| Compound | Case | Theory | Remark | Ga 2p core-level shift (CLS) from the mean Ga binding energy in the pristine film [eV] |
|---|---|---|---|---|
| amorphous InGaZnO4 of low density (5.24 g/cm³) | Ga atom (neighbours O at 1.96, 1.97, 2.00 and 2.01 Å; H at 1.58 Å; nearest metal Zn at 2.93 Å; 1.58 Å from the defect) at interstitial H (charge -1; as H on metal; nearest metals Ga at 1.6 Å, In at 2.7 Å, Ga at 2.7 Å, Ga at 2.9 Å and Zn at 2.9 Å) | HSE06 ΔSCF on r2SCAN geometries | not checked against measurements; a learned potential made the glass; usually not the lowest form at this charge; without the cell's charged background, about 0.2 eV higher per unit of positive charge | -0.11 |